{"formula": "Ag2HgSnSTe3", "sg": "Cm", "case": "Ge substituting for Sn, 1 in 4", "xc": "DFT-PBEsol", "ΔE_sub [eV]": 0.33}
{"formula": "In2Mg7(0001) surface", "sg": "P-31m", "case": "slab thickness = 7.8 Å", "xc": "GAM", "average DOS within approximately ±0.2 eV of the Fermi level [states/eV per atom]": 0.524}
{"formula": "AuNbZr2(110) surface", "sg": "P4/mmm", "case": "slab thickness = 4.8 Å", "xc": "hybrid DFT (HSE06)", "computed Eg [eV]": 0.00}
{"formula": "RhScLaSi2", "sg": "I-4m2", "xc": "vdW-DF-cx", "average DOS within approximately ±0.4 eV of the Fermi level [states/eV per atom]": 0.437}